Computed values

Q: What does DFT (PBEsol) give for ordered CsMgCl1.5I1.5 (Pm)?
A: The hole effective mass mh* harmonically averaged over directions is 0.742 m_0.